Computed values

We ran HSE on Rb4HICl2 (Cmmm) (remark: doubtful: it includes the strain energy of another functional's geometry) and found that its Rb4HCl3–Rb4HI3 mixing energy (Cmmm endmembers as reference) is 4.860 meV per atom.